Computed values

Compound & Space group & Case & Functional & Result \\
\hline
Pd7Ag & Fm-3m & - & DFT-PBEsol & density of states within about 0.4 eV of the Fermi level 1.364 states/eV per atom \\
V6IrAu & Pm-3 & - & r2SCAN+SOC & density of states within about 0.4 eV of the Fermi level 1.011 states/eV per atom \\
Zr2Si2TeSe & P4mm & - & DFT-r2SCAN & density of states within about 0.4 eV of the Fermi level 0.178 states/eV per atom \\
In3PSb2 & P-3m1 & neutral P antisite on the Sb site, 24-atom simulation cell & r2SCAN+SOC & density of states within about 0.4 eV of the Fermi level 0.423 states/eV per atom \\
Zr10In3Bi3 & P-62m & neutral Zr-on-Bi antisite, 32-atom cell & r2SCAN+SOC & density of states within about 0.4 eV of the Fermi level 0.700 states/eV per atom \\
NiCu2 & P-3m1 & neutral Ni vacancy, 27-atom simulation cell & DFT-r2SCAN & density of states within about 0.4 eV of the Fermi level 0.615 states/eV per atom; spin polarisation near the Fermi level -40.46 %; largest spin moment on one atom 0.575 μB \\
SrAu2Ga2 & Cmme & substitutional Al on the Ga site (5-fold site), 1 out of 12 & DFT-r2SCAN & density of states within about 0.4 eV of the Fermi level 0.397 states/eV per atom \\
HfPdCuIn & F-43m & substitutional Mn on the Pd site, 1 out of 8 & DFT-PBEsol & density of states within about 0.4 eV of the Fermi level 0.477 states/eV per atom; spin polarisation near the Fermi level -4.53 %; net spin moment of the cell 1.022 μB; largest spin moment on one atom 1.142 μB \\